Formula, Case, Method, Remark, net Mo gain per ALD cycle at a substrate temperature of 200 °C [atoms/nm²], net Mo gain per ALD cycle at a substrate temperature of 300 °C [atoms/nm²]
"ABC-type thermal ALD of Mo on Mo(321) (A = MoH2Cp2, B = O₂, C = H₂)", "doses: 10 Pa for 2 s then 100 Pa for 10 s then 100 Pa for 10 s, with 5 s purges", a mean-field microkinetic model on r2SCAN+rVV10//rev-vdW-DF2 (worse than guessing on published processes), "this model missed its lab check; every site acts as a step edge in the model; the precursor already loosens a ligand as it lands; the model has no sink for the precursor's carbon, so any that stays limits growth; saturation is unsure, as dense layers rebuild the surface; self-limited growth, with solid MoO2 favoured", 1.6, 1.9